Simulation summary

formula; symmetry; case; theory; cell volume per atom [A^3/atom]
In4NP2As; Pm, no. 6; -; r²SCAN+rVV10; 23.2
Pb3Mg2S5; R-3m, no. 166; under uniaxial strain of +1% in the [1-100] direction; GGA-PBEsol; 22.4
NbAlBa2O6; Fm-3m, no. 225; -; r2SCAN meta-GGA; 12.7
CaPdAg4; F-43m; -; vdW-DF2; 21.7